Computed values

Compound  Symmetry  Case  Method  Remark  Result
Ag2TiF6  P-31m  Cd substituting for Ag, 1 in 6  HSE06  -  calculated maximum bandgap in the neighbourhood of the Fermi energy 3.611 eV; calculated E$_{LUMO}$ − E$_{HOMO}$ 0.000 eV
LaH$_2$Cl  -  isolated sheet  r²SCAN  -  ionization potential 6.47 eV
inverse Heusler Mn2CoGa  F-43m  -  PBEsol  doubtful  electronic DOS in a window of about ±0.2 eV centered on the Fermi energy 0.296 states/eV per atom; average electron speed at the Fermi level 1.749 10⁵ m/s; degree of spin polarisation around E$_F$ 78.88 %; maximum site-projected spin moment 2.585 Bohr magnetons
Au$_4$Bi$_4$O$_4$Se$_3$S  Imm2, No. 44  -  SevenNet-l3i5 (machine-learned potential)  -  maximum zone-centre phonon frequency ω$_{max}$ of the modelled cell 433.4 cm⁻¹; E$_{mix}$ (ref. AuBiOS and AuBiOSe, both Cmme) 1.994 meV/atom
Mg-Pd-Au compound MgPd$_3$Au$_3$  P6$_3$/m, No. 176  -  r²SCAN  -  lattice constant a 7.469 angstrom; lattice constant c 4.716 angstrom
Zr-Ti-Ir compound ZrTi$_4$Ir  C2/m, No. 12  (0 1 0)-oriented surface, 4.5 Å film  r²SCAN  -  electronic DOS in a window of about ±0.2 eV centered on the Fermi energy 1.363 states/eV per atom
TaAu5  P4/mmm  neutral Au vacancy (site 2 of 3), 24-atom cell, Au-rich  r2SCAN+SOC  doubtful: it includes the strain energy of another functional's geometry  defect formation enthalpy ΔH$_f$ 0.71 eV
calcium palladium hydride Ca$_2$PdH$_4$  I4/mmm, No. 139  neutral Ca vacancy, 35-atom cell  mBJ  -  calculated maximum bandgap in the neighbourhood of the Fermi energy 0.852 eV; calculated E$_{LUMO}$ − E$_{HOMO}$ 0.000 eV